DFT results

When the reaction Ge-O-H* + Sn(NMe2)4 → Ge-O-Sn(NMe2)3* + HNMe2 (next cycle's ligand exchange; following O-H* + GeCl4 → O-GeCl3* + HCl and then O-GeCl3* + H2O → O-GeCl2(OH)* + HCl and then O-GeCl2(OH)* + H2O → O-GeCl(OH)2* + HCl and then O-GeCl(OH)2* + H2O → O-Ge(OH)3* + HCl; the grafted Ge is bonded to one O of the surface) on SiO2(101) (α-cristobalite, 4.9 single silanols/nm²) (cell area 1.63 nm²) is calculated with r²SCAN+rVV10, the saddle-point distance R(H···N) of the bond formed in the reaction is 1.38 Å, the saddle-point distance R(Sn···O) of the bond formed in the reaction is 2.50 Å, the saddle-point distance R(O···H) of the bond broken in the reaction is 1.14 Å, the saddle-point distance R(Sn···N) of the bond broken in the reaction is 2.12 Å and the lower bound for the imaginary frequency ν‡ at the saddle point is 523 cm⁻¹.